{"formula": "Co2MgGe", "sg": "Fm-3m, No. 225", "xc": "r²SCAN", "largest spin moment within a sphere [μB]": 0.89}
{"formula": "Pd4Mg4Si3", "sg": "C2/c, No. 15", "xc": "r²SCAN", "states at the Fermi level [per eV per atom]": 0.22}
{"formula": "Ba3H2As4O14", "sg": "C2/c, No. 15", "xc": "HSE06", "theoretical band gap [eV]": 5.65}
{"formula": "Mn2ThO6", "sg": "C2/m", "xc": "r2SCAN+U", "sizes of spin moments (with spin-orbit coupling, Mn) [μB]": 2.57}
{"formula": "SrCd5Cl12", "sg": "C2/m", "xc": "r2SCAN+rVV10", "volume [Å³/atom]": 25.6}
{"formula": "suolunite (Ca2Si2O5(OH)2·H2O)", "sg": "Fdd2", "xc": "r²SCAN", "field gradient Vzz (Ca) [×10²¹ V/m²]": -2.75, "field gradient's asymmetry (Ca)": 0.30, "quadrupole coupling size (Ca) [MHz]": 2.71, "highest NQR line (Ca) [MHz]": 0.576, "field gradient Vzz (Si) [×10²¹ V/m²]": -3.81, "field gradient's asymmetry (Si)": 0.73}
{"formula": "Al4Mo2Gd", "sg": "I4/mmm, No. 139", "xc": "r²SCAN", "bulk modulus [GPa]": 138}
{"formula": "Ti3RhTe6", "sg": "R-3, No. 148", "xc": "r²SCAN", "electrons per atom (filled shells, Rh 4d)": 8.4, "band centre from the Fermi level (filled shells, Rh 4d) [eV]": -2.71, "electrons per atom (filled shells, Ti 3d)": 2.9, "band centre from the Fermi level (filled shells, Ti 3d) [eV]": -2.25, "electrons per atom (filled shells, Te 5s)": 1.8, "band centre from the Fermi level (filled shells, Te 5s) [eV]": -11.76}
{"formula": "Sr2TlIO6", "sg": "R3, No. 146", "xc": "r²SCAN", "electron mass (in the ab plane) [m_e]": 1.2, "electron mass (along c) [m_e]": 0.98}
{"formula": "TiYCsS4", "sg": "P21/m, No. 11", "xc": "r2SCAN+rVV10 shifted to the HSE06 gap", "refractive index at 589 nm (perpendicular to the ab plane)": 2.35, "refractive index at 589 nm (along b)": 2.38, "refractive index at 589 nm (along a)": 2.49}
{"formula": "MnCu3S4", "sg": "P-43m, No. 215", "xc": "HSE06", "theoretical band gap [eV]": 0.81}
{"formula": "Ga2Cs3F9", "sg": "P63/mmc, No. 194", "xc": "r²SCAN", "electron effective mass [m_e]": 0.54}